Computed values

* Ir5Pt3Ni2 (space group Cm), Cm order with 48% unlike pairs: PET-OMat-S (machine-learned potential) E_f 0.03 eV per atom